S4 Se3 Te1 Zn8 [P3m1, no. 156], Br incorporated on the S sublattice (Br$_{S}$) (site 3 of 4), site fraction 1/12
functional: r2SCAN+D4
remark: doubtful: it includes the strain energy of another functional's geometry
substitutional energy: 2.03 eV

Ga1 In5 S2 Se4 [P3m1, no. 156], Cl incorporated on the S sublattice (Cl$_{S}$) (site 2 of 2), site fraction 1/6
functional: BEEF-vdW
remark: doubtful: it includes the strain energy of another functional's geometry
substitutional energy: 0.64 eV

Mg1 Ni2 Sb1 [Fm$\bar{3}$m, no. 225], Pb incorporated on the Sb sublattice (Pb$_{Sb}$), site fraction 1/8
functional: DFT-PBEsol
substitutional energy: 0.83 eV

rock-salt InN [Fm-3m], Te substituting for In, 1 in 16
functional: DFT (r2SCAN)
substitutional energy: 3.43 eV

Hf1 Ni2 Rh1 [P4/mmm, no. 123], Co incorporated on the Rh sublattice (Co$_{Rh}$), site fraction 1/8
functional: DFT-PBEsol
substitutional energy: 0.83 eV

Ge2 Pt1 Rh1 [Pmn2$_{1}$, no. 31], Ru incorporated on the Rh sublattice (Ru$_{Rh}$), site fraction 1/8
functional: hybrid DFT (HSE06)
substitutional energy: 0.77 eV

3R β-CuCNS [R3m], Ge substituting for N, 1 in 13
functional: DFT (r2SCAN)
substitutional energy: 3.66 eV

Pt1 Rh2 Y1 [C2/m, no. 12], Ag incorporated on the Pt sublattice (Ag$_{Pt}$) (site 1 of 2), site fraction 1/9
functional: SevenNet-0 (machine-learned potential)
substitutional energy: 1.47 eV

In2 N4 Sc1 Y1 [P2$_{1}$/m, no. 11], Zr incorporated on the Y sublattice (Zr$_{Y}$), site fraction 1/4
functional: r2SCAN+SOC
remark: doubtful: it includes the strain energy of another functional's geometry
substitutional energy: 0.84 eV

Ge2 Ni1 Y1 Zn1 [I$\bar{4}$m2, no. 119], Zr incorporated on the Y sublattice (Zr$_{Y}$), site fraction 1/5
functional: MACE-MPA-0 (machine-learned potential)
substitutional energy: 1.13 eV

Ga1 In2 P3 [Pmm2, no. 25], Ge incorporated on the P sublattice (Ge$_{P}$) (site 4 of 4), site fraction 1/12
functional: DFT-PBEsol
substitutional energy: 1.40 eV

F2 Ni1 [Cmmm, no. 65], Al incorporated on the Ni sublattice (Al$_{Ni}$), site fraction 1/8
functional: DFT-PBEsol
remark: doubtful: it relaxed to a cell whose proportions differ from the given one's by over 8%
substitutional energy: -5.29 eV

Bi5 Sb1 Te9 [P3m1, no. 156], Zr incorporated on the Bi sublattice (Zr$_{Bi}$) (site 4 of 5), site fraction 1/15
functional: r2SCAN+D3(BJ)
substitutional energy: -1.33 eV

Pd5SnP [P4/mmm], In substituting for Sn, 1 in 4
functional: MACE-MPA-0 (machine-learned potential)
substitutional energy: -0.10 eV

Ga3 In1 P3 Sb1 [Pm, no. 6], Cd incorporated on the In sublattice (Cd$_{In}$), site fraction 1/4
functional: LAK
remark: doubtful: it includes the strain energy of another functional's geometry
substitutional energy: 0.88 eV

In1 Pd3 [Pmmn, no. 59], Zn incorporated on the In sublattice (Zn$_{In}$), site fraction 1/8
functional: hybrid DFT (HSE06)
substitutional energy: 0.74 eV